Formula, Symmetry, System, Theory, Remark, Result
Y6BiSe5, C2/m, "(010) surface, 18.4 Å film", r2SCAN, -, E_vac − EF 2.70 eV
RhCo2Ni3Al6, #99, "Ge_Al (site 4 of 6), on 1 of 24 sublattice sites", PBEsol, -, DOS near EF (about ±0.4 eV) 0.458 states/eV per atom; spin polarization near the Fermi level 2.27 %; maximum site-projected spin moment 0.120 Bohr magnetons
(100) AgCd2GaO4 surface, #121, thickness t = 12.8 Å, LDA, -, electron affinity 6.76 eV
MoWCl6Br2, Imm2, -, PET-OMat-S (machine-learned potential), doubtful: it includes the strain energy of another functional's geometry, "energy of mixing ΔE_mix (reference states: WCl3Br and MoCl3Br, both in space group Immm) -5.362 meV atom⁻¹"
Y2CS, #166, "Si_C, on 1 of 7 sublattice sites", HSE06, -, calculated HOMO-LUMO gap 0.194 eV
Ca3Pd2Ag7, C2/m, -, r2SCAN, -, lattice parameter a 9.609 angstrom; cell parameter along the b axis 5.548 angstrom; lattice parameter c 9.774 angstrom
GeBiSbTe4, #12, -, r2SCAN+rVV10, -, formation energy -0.15 eV per atom
BaHfN2, #129, "Si_N (6-fold site), on 1 of 16 sublattice sites", r2SCAN+D3(BJ), -, total spin moment ms of the cell 1 Bohr magnetons; maximum site-projected spin moment 0.331 Bohr magnetons
Mg3Y3IrPt2, P31m, "neutral Pt vacancy, 27-atom cell, from the pure elements", r2SCAN, -, E_f 3.13 eV
(10-11) Ag4In surface, #166, thickness t = 7.7 Å, LDA, -, E_vac − EF 4.42 eV
Ag2Cu3Al5, Cm, "Pt substituting for Ag (12-fold site), 16.7% Pt", r2SCAN, -, lattice parameter a 12.37 angstrom; cell parameter along the b axis 4.151 angstrom; lattice parameter c 7.144 angstrom; average distance from the impurity site to the 12 nearest atoms 2.736 angstrom; change in cell volume per atom -0.849 %
Zr3Co2In3, #157, "neutral V_Co, supercell of 24 atoms", PBEsol, -, DOS near EF (about ±0.4 eV) 0.641 states/eV per atom
(0001) Co2Pt3Ni surface, #164, thickness t = 19.3 Å, r2SCAN, -, magnetization M 0.96 μB/atom
Sc8Ni6InSn, #10, -, HSE06, -, formation energy -0.50 eV per atom
CaH4O2BrCl, #8, -, WC, -, "mh* (harmonic average over directions) 1.783 m_0; energy of mixing ΔE_mix (reference states: CaH4O2Br2 and CaH4O2Cl2, both in space group C2/m) 1.877 meV atom⁻¹"
Mn3N, -, "slab cut parallel to the (11-20) plane, thickness ≈ 8 Å, Re substituted for the outermost Mn", HSE06, -, calculated energy gap 0.00 eV